Calculated properties

formula	case	method	remark	result
Si(110), with one H on each top Si atom	etch step H2O2(g) → H2O (near the surface, with no covalent bond to it) + O (on the site's own Si and its neighbour Si), with the surface's Si-Si parted (the first reaction of H2O2 near the Si-Si back bond of (*Si)(*SiH)2Si(OH)), 1.25 nm² cell	HSE06-D3(BJ)//r2SCAN+rVV10 with a CCSD(T) cluster correction	not checked against measurements	adsorption energy E_ads before reaction (negative = exothermic) -0.34 eV; reaction energy ΔE_r (product relative to isolated reactants) -5.42 eV
amorphous SiO₂ with an areal OH density of 4.1 groups/nm²	reaction O-H* + Si(nPr)(OMe)3 → O-Si(nPr)(OMe)2* + MeOH (first ligand exchange), slab model with a 1.45 nm² lateral cell	ωB97M-V//r2SCAN+rVV10	not checked against measurements; one patch of a glass that a learned potential made	E_ads before reaction (negative = bound) -1.47 eV; reaction energy from separated reactants to separated products -0.94 eV; pre-desorption reaction energy, from separated reactants to adsorbed products -1.43 eV; energy required to desorb the gaseous product 0.50 eV